{"formula": "low-density non-crystalline InGaZnO4 (mass density 4.75 g/cm³)", "case": "In atom (neighbours O at 2.08, 2.09, 2.10, 2.20 and 2.27 Å; nearest metal Zn at 3.04 Å; 4.8 Å from the defect) at an O vacancy holding one H (charge 0; as H on metal; the missing O was bonded to 2 In and 1 Ga; nearest metals Ga at 1.8 Å, In at 2.3 Å, Zn at 2.9 Å, In at 3.0 Å and Ga at 3.1 Å)", "xc": "HSE06 on r2SCAN geometries", "remark": "a learned potential made the glass; this form is never the stable one in HSE06", "s-like net spin within the atom's PAW radius [electrons]": 0.007, "p contribution to the atom's net spin in its projector augmented-wave (PAW) sphere [electrons]": 0.003, "l = 2 spin population in the atom's PAW augmentation sphere [electrons]": 0.000}